DFT results

| compound | case | theory | remark | 1 − p, with p the Fuchs specularity parameter (0 for specular reflection) | surface-scattering contribution to the resistivity–thickness product per surface, thick-film limit, averaged over current directions [μΩ cm nm] | (ρ − ρ_bulk)·d per surface of a thick film, current parallel to [010] [μΩ cm nm] | (ρ − ρ_bulk)·d per surface of a thick film, current parallel to [100] [μΩ cm nm] |
|---|---|---|---|---|---|---|---|
| Si-terminated MnP-type NiSi(001) with 7.8 O atoms per nm², deposited at random and annealed | mean of 2 samples, cut with its top layer 0.59 Å above the next (Ni) layer, 103 Å² surface cell | PBEsol + Boltzmann transport | the same calculation in r2SCAN missed its lab check on pure metals; the bare face reconstructs in this cell | 0.600 | 10.40 | 15.24 | 5.54 |